According to PBEsol on rescaled r2SCAN cells, glassy Ti42Si8N50 (without spin) (remark: not checked against measurements; a learned potential made the glass) has a specific mass of 4.43 g/cm³.